Compound  Case  Method  Remark  Bader charge on the reacting Ru atom in the transition state [e]  Bader charge on the reacting C atom in the transition state [e]  Bader charge on the reacting H atom in the transition state [e]
clean (0001) facet of Ru  reaction HfCpCl3 → C5H4Cl3Hf* + H* (by C-H scission; HfCpCl3 = trichloro(cyclopentadienyl)hafnium) at a full inhibitor layer of acetylacetone (enol) (bound by Hacac → C5H7O2* + ½ H2; 2.5 per nm²), 1.57 nm² cell  r2SCAN+rVV10  the inhibitors move aside, over an unknown barrier  0.10  -0.29  -0.03